{"compound": "ScBS3", "space_group": "R-3", "method": "HSE06", "calculated E_gap [eV]": 2.33}